Simulation summary

Crystal & Case & Functional & Remark & G_rel of the 3rd TS (H transfer, T = 25 °C, zero at separated reactants) [kJ mol⁻¹] \\
\hline
aqueous cleavage of the Si-N bond of Si(SiH3)(NH2)2-NHSiH3 (a cluster model of silicon-rich nitride) by water & 3 further explicit waters, in pure water, associative path & PBE0-D3(BJ)/SMD//B3LYP-D4 & this method missed its lab check; in ωB97M-V/SMD it lies below a neighboring minimum, so is no barrier from that side & 21.5 \\